DFT results

r2SCAN gives Ag3SiF7 in Cm, #8 a Bader volume averaged over Ag sites of 18.7 Å³, a Bader volume averaged over Si sites of 2.3 Å³ and a Bader volume averaged over F sites of 12.0 Å³.

r2SCAN predicts that sodium plutonium oxide (Na5PuO6) in C2/m, #12 has a Bader volume averaged over Na sites of 8.1 Å³, a Bader volume averaged over Pu sites of 13.1 Å³ and a Bader volume averaged over O sites of 16.5 Å³.

r2SCAN+rVV10 gives La6GeS5 in C2/m, #12 a Bader volume averaged over La sites of 22.8 Å³, a Bader volume averaged over Ge sites of 34.2 Å³ and a Bader volume averaged over S sites of 28.7 Å³.

r2SCAN predicts that NdRh3B2 in P6/mmm has a Bader volume averaged over Nd sites of 17.1 Å³, a Bader volume averaged over Rh sites of 15.8 Å³ and a Bader volume averaged over B sites of 8.1 Å³.

r2SCAN predicts that BaLuHO2 in P3221, #154 has a Bader volume averaged over Ba sites of 24.5 Å³, a Bader volume averaged over Lu sites of 12.5 Å³, a Bader volume averaged over O sites of 15.5 Å³ and a Bader volume averaged over H sites of 10.8 Å³.

r2SCAN predicts that Sr3Ag2In9 intermetallic in Immm, #71 has a Bader volume averaged over Sr sites of 20.6 Å³, a Bader volume averaged over Ag sites of 24.5 Å³ and a Bader volume averaged over In sites of 28.8 Å³.

r2SCAN predicts that SrAu4Al intermetallic in Cmcm, #63 has a Bader volume averaged over Sr sites of 17.2 Å³, a Bader volume averaged over Au sites of 24.7 Å³ and a Bader volume averaged over Al sites of 7.2 Å³.

r2SCAN+rVV10 gives indium titanium selenide (InTi3Se6) in P-3m1, #164 a Bader volume averaged over In sites of 27.8 Å³, a Bader volume averaged over Ti sites of 9.6 Å³ and a Bader volume averaged over Se sites of 27.9 Å³.

r2SCAN+rVV10 gives hcp argon a Bader volume averaged over Ar sites of 33.8 Å³.

r2SCAN+rVV10 gives silver magnesium tin selenide (AgMgSnSe4) in Imma, #74 a Bader volume averaged over Ag sites of 20.5 Å³, a Bader volume averaged over Mg sites of 5.9 Å³, a Bader volume averaged over Sn sites of 17.3 Å³ and a Bader volume averaged over Se sites of 30.7 Å³.

r2SCAN+rVV10 gives nickel cobalt sulfide (NiCoS4) in P2/m, #10 a Bader volume averaged over Ni sites of 9.2 Å³, a Bader volume averaged over Co sites of 8.9 Å³ and a Bader volume averaged over S sites of 18.1 Å³.

r2SCAN gives Sc2Fe3Al9 in C2/c a Bader volume averaged over Sc sites of 11.7 Å³, a Bader volume averaged over Fe sites of 27.5 Å³ and a Bader volume averaged over Al sites of 11.9 Å³.

r2SCAN gives TlBa2YF8 in I-4m2 a Bader volume averaged over Tl sites of 27.6 Å³, a Bader volume averaged over Ba sites of 24.3 Å³, a Bader volume averaged over Y sites of 12.4 Å³ and a Bader volume averaged over F sites of 15.4 Å³.

r2SCAN gives RhGe in Pnma a Bader volume averaged over Rh sites of 16.5 Å³ and a Bader volume averaged over Ge sites of 13.7 Å³.

r2SCAN predicts that Sc4GaC2Bi in P-6m2, #187 has a Bader volume averaged over Sc sites of 10.9 Å³, a Bader volume averaged over Ga sites of 30.2 Å³, a Bader volume averaged over C sites of 18.4 Å³ and a Bader volume averaged over Bi sites of 33.4 Å³.

r2SCAN gives Fe4Pd3Pt intermetallic in Pmma, #51 a Bader volume averaged over Fe sites of 10.8 Å³, a Bader volume averaged over Pd sites of 16.1 Å³ and a Bader volume averaged over Pt sites of 18.5 Å³.

r2SCAN+rVV10 predicts that C12H11N2O8V in P21/m, #11 has a Bader volume averaged over N sites of 12.8 Å³, a Bader volume averaged over H sites of 4.3 Å³, a Bader volume averaged over V sites of 7.5 Å³, a Bader volume averaged over C sites of 9.2 Å³ and a Bader volume averaged over O sites of 17.5 Å³.

r2SCAN gives Y2PdCu2 intermetallic in C2/m, #12 a Bader volume averaged over Y sites of 16.7 Å³, a Bader volume averaged over Pd sites of 24.1 Å³ and a Bader volume averaged over Cu sites of 21.3 Å³.

r2SCAN predicts that VFe2Pd8 intermetallic in C2/m, #12 has a Bader volume averaged over V sites of 10.2 Å³, a Bader volume averaged over Fe sites of 10.7 Å³ and a Bader volume averaged over Pd sites of 15.9 Å³.

r2SCAN predicts that HfPdAg intermetallic in Cmcm, #63 has a Bader volume averaged over Hf sites of 13.6 Å³, a Bader volume averaged over Pd sites of 20.4 Å³ and a Bader volume averaged over Ag sites of 18.6 Å³.

r2SCAN predicts that Ni3PdPt intermetallic in C2/m, #12 has a Bader volume averaged over Ni sites of 10.8 Å³, a Bader volume averaged over Pd sites of 14.9 Å³ and a Bader volume averaged over Pt sites of 16.6 Å³.

r2SCAN gives CaY2AgAu2Al3 in Amm2, #38 a Bader volume averaged over Ca sites of 13.3 Å³, a Bader volume averaged over Y sites of 16.0 Å³, a Bader volume averaged over Ag sites of 29.9 Å³, a Bader volume averaged over Au sites of 33.1 Å³ and a Bader volume averaged over Al sites of 16.1 Å³.

r2SCAN+rVV10 predicts that C7H4INO4 in P21/c, #14 has a Bader volume averaged over C sites of 9.3 Å³, a Bader volume averaged over H sites of 4.5 Å³, a Bader volume averaged over O sites of 16.6 Å³, a Bader volume averaged over N sites of 7.0 Å³ and a Bader volume averaged over I sites of 42.5 Å³.

r2SCAN predicts that NbCuAl intermetallic in I4mm, #107 has a Bader volume averaged over Nb sites of 16.7 Å³, a Bader volume averaged over Cu sites of 16.5 Å³ and a Bader volume averaged over Al sites of 10.8 Å³.

r2SCAN predicts that NbNi2Ir intermetallic in Pmmn, #59 has a Bader volume averaged over Nb sites of 11.9 Å³, a Bader volume averaged over Ni sites of 11.3 Å³ and a Bader volume averaged over Ir sites of 17.8 Å³.

r2SCAN+U+rVV10 gives TlCuMn2Cl6 in C2/c a Bader volume averaged over Tl sites of 29.7 Å³, a Bader volume averaged over Cu sites of 14.3 Å³, a Bader volume averaged over Mn sites of 14.3 Å³ and a Bader volume averaged over Cl sites of 31.8 Å³.

r2SCAN gives sodium indium ruthenium oxide (Na3In3RuO8) in R-3m, #166 a Bader volume averaged over Na sites of 8.2 Å³, a Bader volume averaged over In sites of 12.2 Å³, a Bader volume averaged over Ru sites of 11.0 Å³ and a Bader volume averaged over O sites of 15.0 Å³.

r2SCAN predicts that Sc4Ni2GaGe4 in C2/m has a Bader volume averaged over Sc sites of 11.4 Å³, a Bader volume averaged over Ni sites of 14.4 Å³, a Bader volume averaged over Ga sites of 22.2 Å³ and a Bader volume averaged over Ge sites of 21.8 Å³.

r2SCAN gives yttrium palladium phosphide (YPdP) in Pnma, #62 a Bader volume averaged over Y sites of 14.3 Å³, a Bader volume averaged over Pd sites of 19.0 Å³ and a Bader volume averaged over P sites of 20.6 Å³.

r2SCAN+rVV10 predicts that Sr2GaSiP in P21/m, #11 has a Bader volume averaged over Sr sites of 20.9 Å³, a Bader volume averaged over Ga sites of 23.0 Å³, a Bader volume averaged over Si sites of 40.1 Å³ and a Bader volume averaged over P sites of 34.0 Å³.

r2SCAN+rVV10 predicts that C5H5AuClNO in P-1, #2 has a Bader volume averaged over N sites of 15.3 Å³, a Bader volume averaged over H sites of 5.2 Å³, a Bader volume averaged over Au sites of 29.7 Å³, a Bader volume averaged over C sites of 10.4 Å³, a Bader volume averaged over O sites of 14.5 Å³ and a Bader volume averaged over Cl sites of 32.7 Å³.

r2SCAN predicts that ordered ZnSn0.5Si0.5N2 in Pmn21, #31 has a Bader volume averaged over Zn sites of 10.6 Å³, a Bader volume averaged over Sn sites of 13.2 Å³, a Bader volume averaged over Si sites of 3.3 Å³ and a Bader volume averaged over N sites of 14.1 Å³.